Calculated properties

crystal	space group	case	theory	result
CsOH	Cmc21	-	DFT-r2SCAN	magnetization M 0.00 μB per atom
LiTlMg2Zn4S8	Pmn21	-	the study of doping limits (r²SCAN+rVV10, against HSE06's band edges)	n-type doping limit below the CBM 0.97 eV; p-type doping limit relative to the valence band maximum 1.00 eV; min(n-type doping limit below CBM, p-type doping limit above VBM) 0.97 eV
Ba3Ag4	R-3	-	r²SCAN+rVV10	magnetization M 0.00 μB per atom
CuAlSi2As4	P-42m	-	r²SCAN+rVV10	volume 20.9 Å³/atom
Lu3Hf2N5	I4/mmm	-	DFT-r2SCAN	density 12.71 g/cm³; signed distance to the hull of all other phases (positive above) 27 meV/atom; E_coh 6.98 eV per atom; DOS at the Fermi level 0.17 per eV per atom
β-Zn3(PO4)2	P21/c	(100) surface	DFT-r2SCAN	ionization potential 7.33 eV
Tl2VO4(AsO4)	I-4m2	-	r²SCAN+rVV10	magnetization M 0.00 μB per atom
TiGeSi (010) surface	Cmcm	slab: large	DFT-r2SCAN	Ead of H using r²SCAN -0.01 eV
scheelite-type ThGeO4	-	-	DFT-HSE06	calculated direct band gap 6.08 eV
Rh2PtGe3	Pnma	-	DFT-r2SCAN	magnetization M 0.00 μB per atom
Mg2Fe3Ni9P7	P-6	-	DFT-r2SCAN	density 6.48 g/cm³; signed distance to the hull of all other phases (positive above) 6 meV/atom; E_coh 4.48 eV per atom; DOS at the Fermi level 0.38 per eV per atom
TiNi3Cu	P-3m1	-	DFT-r2SCAN	magnetization M 0.00 μB per atom